| crystal | space group | functional | remark | energy relative to the composition-weighted average of Cd2Hg8S8TeSe and Cd2Mg8S8TeSe in their Pm forms [meV/atom] |
|---|---|---|---|---|
| Cd2Mg6Hg2S8TeSe | Pm | r2SCANh | doubtful: it includes the strain energy of another functional's geometry | -1.729 |